1. bare m-HfO2(001) surface, surface Hf atom (bonded to 6 O; 0.9 Å below the adsorbate-free surface's top heavy atom) beside reacted AlMe2(OiPr) (split into C4H10AlO (on Hf and O) and CH3 (on Hf)), surface coverage 0.95 nm⁻²: PBEsol ΔSCF on r2SCAN+rVV10 geometries (remark: its lab check passed, but had no case like this; the surface is metastable, as it has a lower form; other products may be lower; less sure for a transition metal in a compound) Hf 4f7/2 CLS relative to the substrate component 0.10 eV